* monoclinic Mo₃S₂SeTe₃ (Cm): r2SCAN+rVV10 hole conductivity effective mass (directional harmonic mean) 1.115 m₀
* tetragonal BaAg₂Si₂ (I4/mmm), cell parameters taken from BaAg₂Ge₂: rev-vdW-DF2 minimum optical phonon frequency ω_min at the Γ point (imaginary modes negative) 61.19 1/cm
* B4PAsSb2 (R3m): r2SCAN (remark: without LO-TO splitting) highest Γ-point phonon frequency 759 1/cm
* orthorhombic ZrNbW (Imma): r2SCAN+SOC mean density of states in a window of roughly ±0.4 eV centred on EF 1.057 states/eV per atom
* tetragonal CaPdCuP₂ (I-4m2): r2SCAN theoretical bandgap 0.0 eV
* TaVC2 (Pmmn): MACE-MPA-0 (machine-learned potential) formation enthalpy -0.5 eV/atom
* rhombohedral Hf₂GaC (R-3m), [11-20] axis strained uniaxially by +0.75%: PBEsol minimum optical phonon frequency ω_min at the Γ point (imaginary modes negative) 117.2 1/cm
* monoclinic Sn₂PtS₃Se₃ (Cm): r2SCAN+rVV10 formation enthalpy -0.5 eV/atom